[ωB97X-D3(BJ)] exchange reaction TiH2Br2(g) + SiH4(g) → TiH3Br(g) + SiH3Br(g): Ti-H distance (new bond in the first product) = 1.68 Å, Ti-H Mayer bond order (new bond in the first product) = 0.97, Hirshfeld charge on the Ti in the first product = 0.49 e, Si-Br distance (new bond in the second product) = 2.21 Å, Si-Br Mayer bond order (new bond in the second product) = 1.13, Hirshfeld charge on the Si in the second product = 0.31 e